DFT results

amorphous Ta0.9Be0.1O2.35 on monolayer MoS2 | r2SCAN with hybrid band edges (remark: a learned potential made the glass; this method failed its lab check) | electron barrier: 1.167 eV | hole barrier: 2.209 eV
a-SiO$_2$/largely crystalline HfO$_2$ stack with a dipole layer of 50% Dy/50% Ga oxide | r2SCAN with HSE06's opening (remark: a learned potential made the glass; 4f levels left out) | calculated slab gap: 5.030 eV